K4LaPtSi3 in Pmmn by r2SCAN => magnetic moment 0.00 μB/atom